Calculated properties

With rev-vdW-DF2, we obtain for the (101) surface plane of PtGaSi [P4/nmm] (10.1 Å film) (remark: doubtful) a DOS near E_F (about ±0.2 eV) of 0.468 states/eV per atom.

With mBEEF, we obtain for a neutral indium monovacancy (VIn) in In2SbBi [I-42d] (32-atom cell, from the pure elements) (remark: doubtful: it includes the strain energy of another functional's geometry) an E_form of 2.21 eV.

With PBEsol+DMFT, we obtain for Nb2SnC [Cmcm] a largest lasting magnetic moment of any d shell in the paramagnetic regime of 0.000 Bohr magnetons, a maximum instantaneous local moment of a d shell of 1.702 Bohr magnetons and a quasiparticle mass enhancement of 1.074.

With GGA-PBEsol, we obtain for a selenium atom occupying a carbon lattice site (SeC) in Al4CO4 [Cmc21] (1 in 6) a ΔE_sub of 3.56 eV.